Simulation summary

In7Ga16SbN24 (Pm), (11-1) surface by r2SCAN → surface energy 1.49 J/m2
Ba2ZnGe2OS6 (P-421m) by r2SCAN → shear modulus 21 GPa, Young's modulus 56 GPa
orthorhombic Ca2BiVO6 (Cmc21) by r2SCAN → formation energy -2.70 eV/atom
rhombohedral BaSrAs (R-3m) by a learned potential, on slabs that it relaxed and DFT didn't → mean surface energy of the equilibrium shape, from slabs that a learned potential relaxed and DFT didn't 0.35 J/m², share of the equilibrium shape on its main form of face, from slabs that a learned potential relaxed and DFT didn't 33 %, flatness of the equilibrium shape, from slabs that a learned potential relaxed and DFT didn't 1.91, elongation of the equilibrium shape, from slabs that a learned potential relaxed and DFT didn't 1, sphericity of the equilibrium shape, from slabs that a learned potential relaxed and DFT didn't 0.85
Ca5Ge3H (I4/mcm) by r2SCAN → elongation of the equilibrium shape 1, flatness of the equilibrium shape 1.02, share of the equilibrium shape on its main form of face 54 %, mean surface energy of the equilibrium shape 0.77 J/m², formation energy of a 5 nm particle -0.592 eV per atom, sphericity of the equilibrium shape 0.93
FeTe (Cmc21) by r2SCAN+rVV10 → magnetic moment 0.00 μB/atom
α-quartz germanium dioxide by HSE06 → calculated band gap 5.48 eV [observed: band gap = 6.6 eV (hexagonal, quartz type)]
anti-CdI2-type dititanium oxide (P-3m1) by r2SCAN → volume 12.1 Å³/atom